DFT results

r2SCAN+rVV10 predicts that the reaction Hf(NMe2)4 → Hf(NMe2)3* + NMe2* (Hf(NMe2)4 = tetrakis(dimethylamido)hafnium) at a full inhibitor layer of aniline (bound by aniline → C6H6N* + ½ H2; 2.7 per nm²) on bare (110) face of tungsten (1.48 nm² cell) (remark: the inhibitors move aside, over an unknown barrier) has a q_Bader of the reacting W atom at the transition state of 0.35 e, a q_Bader of the reacting Hf atom at the transition state of 2.43 e and a q_Bader of the reacting N atom at the transition state of -1.13 e.